Computed values

With HSE06, we obtain for Cs4Na2Li2TeSe3 (Fmm2) (at 3 GPa) a longest Se–neighbour distance in the first coordination sphere of 2.790 Å and a volume change of -11.62 %. With PBEsol+DMFT, we obtain for LiNbRhIn (F-43m) a highest long-lived on-site d-electron moment in the paramagnetic (PM) phase of 0.052 μB and a max. d-shell μ_inst of 1.771 μB. With r²SCAN+SOC, we obtain for Sr2PN (Cm) a heat of formation of -0.74 eV per atom. With PET-MAD-S 1.6 (machine-learned potential), we obtain for Ti4RuPd (P4/mmm) (-3% biaxial strain in the (001) plane) a strain energy per atom of 11.56 meV per atom and an average of the two in-plane principal stresses (tension taken as positive) of -3.741 GPa.